Simulation summary

compound & case & functional & remark & defect-induced initial-state ΔEB(N 1s) for one atom at a distance of 2.8 Å from the defect center [eV] & mean initial-state N 1s core-level shift (CLS) in binding energy due to the defect for 2 atoms at 2.9 Å from its centre (lower in value of 2 inequivalent sets there) [eV] & initial-state N 1s BE shift due to the defect for the atom with the higher of 2 distinct values 2.9 Å from its center [eV] & defect-induced initial-state ΔEB(N 1s) for one atom at a distance of 3.0 Å from the defect center [eV] & defect-induced initial-state ΔEB(Si 2p) for one atom at a distance of 3.0 Å from the defect center [eV] & defect-induced initial-state ΔEB(N 1s) for one atom at a distance of 3.1 Å from the defect center [eV] \\
\hline
Si3N4 on the polar faces of Al0.25Ga0.75N & N dangling bond (backed by two Si and one Ga) (charge 0; spin moment 1 μB; 1.1 Å into the amorphous Si3N4 from the interface at the metal face (0001) of Al0.25Ga0.75N; nearest its centre are N at 0.0 Å, Si at 1.8 Å and Si at 1.8 Å) in a stack & PBEsol on HSE06 geometries & atoms' shifts narrowly missed their lab check; one small model of the interface & -0.05 & -0.07 & -0.01 & -0.03 & 0.01 & -0.05 \\